DFT results

compound	symmetry	case	functional	remark	result
short-circuited Ru(0001)/Hf0.5Zr0.5O2(111)/Ru(0001) capacitor with a polar Pca2_1 film	-	6 cation planes thick, ordered alloy, hcp Ru strained to fit the film, abrupt single-domain model, polarization counted from cubic fluorite, with 1 O removed for each outermost cation at its top interface, polarized toward the top interface	RPBE on r2SCAN+rVV10 geometries	not checked against measurements; includes any change in the interface's reconstruction	energy relative to the stoichiometric interface (O2 reference at 0 K, uncorrected) 3.52 eV per O removed
uncovered (0001) face of cobalt	-	C atom (bonded to 3 H and C; one of 2 alike) of intact adsorbed iPrOH, coverage 1.19 per nm²	r2SCAN+rVV10	-	shortest C-H bond distance 1.09 Å; largest bond length d(C–H) 1.10 Å; C-C bond distance 1.51 Å; height z (z = 0 at the top heavy atom of the adsorbate-free surface) 3.5 Å
non-crystalline Ga2O3	-	O atom (bonded to 3 Ga; 2.66 Å from the defect) (the higher in shift of 2 such) at an O vacancy holding one H (charge +1; as H on metal; the missing O was bonded to 3 Ga; nearest metals Ga at 1.7 Å, Ga at 1.9 Å, Ga at 2.5 Å, Ga at 3.1 Å and Ga at 3.5 Å)	r2SCAN	not checked against measurements; a learned potential made the glass; without the cell's charged background, about 0.2 eV higher per unit of positive charge; with the core hole its sign may differ	initial-state chemical shift of the O 1s binding energy from its mean in the defect-free film 0.32 eV; initial-state O 1s core-level binding energy shift relative to the same atom in the defect-free structure 0.10 eV
amorphous In-Ga-Zn oxide (In:Ga:Zn = 3:2:1)	-	O atom (bonded to 3 In and 1 Ga; 3.69 Å from the defect) at interstitial H (charge -1; as H on metal; nearest metals In at 1.9 Å, In at 1.9 Å, Zn at 2.7 Å, In at 3.2 Å and In at 3.3 Å)	HSE06 on r2SCAN geometries	such values missed their lab check; a learned potential made the glass; usually not the lowest form at this charge	C_Q(¹⁷O) 2.20 MHz
tin-doped tetragonal HfO2 (P42/nmc) with 6.25% of cation sites taken by Sn and 3.12% of O sites empty without charge compensation	-	stress-free, one quasi-random Hf30Sn2O62 cell	LDA	not checked against measurements; the tetragonal cell is distorted, and is tetragonal only on average; the cell is held, and may deform if free	ε_∞ (mean) 5.38
oxygen vacancy near the a-HfO2/a-InGaZnO4 interface	-	1.1 Å into the amorphous HfO2 from interface 1	r2SCAN	one site in one model; one charge is only metastable; a nearby site is lower; a lower state of another sort isn't counted; a lower structure may be missing; the same calculation in HSE06 missed its lab check	thermodynamic transition level ε(+2/+1) relative to the valence band maximum of amorphous InGaZnO4 2.62 eV
pyridine adsorbed on a free monolayer of WS2	-	coverage 0.72 per nm², intact	r2SCAN+rVV10	-	adsorbate charge state from Bader charge analysis (net charge, electron gain negative) 0.02 e; adsorption-induced vacuum level shift -0.13 eV
an O vacancy with added H near the interface of amorphous Al2O3 on bixbyite In2O3(001)	-	0.1 Å into the amorphous Al2O3 from interface 1	HSE06	one site in one model; a nearby site is lower; a lower state of another sort isn't counted; a lower structure may be missing; the passivant doesn't stay bonded at the defect; not checked against measurements	passivation energy (negative if exothermic) referenced to molecular H2, for E_F at mid-gap in bixbyite In2O3 -1.69 eV
tetragonal ZrO2:Sr,W (P42/nmc, 3.12% Sr and 3.12% W relative to all cations)	-	stress-free, one quasi-random Zr30SrWO64 cell	LDA	the same calculation in r2SCAN+rVV10 missed its lab check; functionals disagree widely	tr(ε^S)/3 (static, relative) 39.6; lowest principal low-frequency permittivity at constant strain, electronic plus ionic 25.0; intermediate principal clamped static permittivity ε^S 42.7; highest principal component of the static clamped-strain permittivity 51.2
SiCl3OH adspecies on the Si termination of Mo5Si3(110)	-	-	RPBE//rev-vdW-DF2	the same calculation in rev-vdW-DF2 missed its lab check	adsorption energy, with more negative values meaning stronger binding 0.15 eV; ΔE_f [H2O(g)/SiH4(g)/HCl(g)/H2(g) reference] -2.68 eV
an O vacancy near the interface of amorphous Al2O3 on amorphous InGa3Zn2O8	-	4.9 Å into the amorphous InGa3Zn2O8 from interface 1, total charge +2, reaction: H in the O vacancy + H on a nearby anion → the vacancy + H2	r2SCAN	one path at one site in one model; not checked against measurements	E_a (forward) 0.98 eV; reverse barrier 0.14 eV; energy change of the reaction (products minus reactants) 0.83 eV
zinc-blende InP	F-43m	Au on In's site, neutral, 2 unpaired electrons, 1e20 defects/cm³	r2SCAN + T-matrix and Boltzmann transport	this method missed its lab check; leaves out scattering by the defect's spin or reorientation; sensitive to a small gap between the defect's levels	average inverse phonon lifetime due to defects at 0.5 THz 4.5 ns⁻¹; average inverse phonon lifetime due to defects at 1 THz 300 ns⁻¹; average inverse phonon lifetime due to defects at 1.5 THz 92 ns⁻¹; average inverse phonon lifetime due to defects at 2 THz 60 ns⁻¹; average inverse phonon lifetime due to defects at 3 THz 38 ns⁻¹